a hydrogen-like model (on r2SCAN's band mass) predicts that Li_{i} in AgCuHgSnTe4 (I-4) (remark: a hydrogen-like estimate) has a donor ionization energy of 0.01 eV and a depth of the deepest CTL from the closest band edge of 0.01 eV. r2SCAN, against HSE06's band edges gives interstitial Li in BaSi4O9 (P321) a donor ionization energy of 0.47 eV and a depth of the deepest CTL from the closest band edge of 0.47 eV. r2SCAN, against HSE06's band edges gives vanadium substituting for Si in keatite (silicon(IV) oxide) (P43212) a donor ionization energy of 4.37 eV, an acceptor level position above E_v of 5.15 eV, a depth of the deepest CTL from the closest band edge of 3.20 eV, a defect-related photoluminescence (PL) peak energy of 3.22 eV and a defect capture barrier E_b (classical) of 2.27 eV. a hydrogen-like model (on r2SCAN's band mass) gives Ag_{i} in bismuth oxysulphide (Pnnm) (remark: a hydrogen-like estimate) a donor ionization energy of 0.00 eV. r2SCAN, against HSE06's band edges gives Tl on Mg's site in MgZn3S4 (P-43m) a donor ionization energy of 1.24 eV, an acceptor level position above E_v of 2.82 eV and a depth of the deepest CTL from the closest band edge of 1.24 eV. a hydrogen-like model (on r2SCAN+rVV10's band mass) gives Li_{i} in ordered Sn0.125Ge0.875Te (R3m) (remark: a hydrogen-like estimate) a donor ionization energy of 0.00 eV and a depth of the deepest CTL from the closest band edge of 0.00 eV. r2SCAN, against HSE06's band edges gives interstitial Au in Sr2Si5N8 (Pmn21) a donor ionization energy of 2.18 eV, a depth of the deepest CTL from the closest band edge of 2.18 eV and an acceptor level position above E_v of 2.50 eV. r2SCAN+rVV10, against HSE06's band edges predicts that Sb_{Se} in ordered CdSe0.8S0.2 (P3m1) has a donor ionization energy of 1.30 eV, an acceptor level position above E_v of 0.97 eV and a depth of the deepest CTL from the closest band edge of 0.60 eV.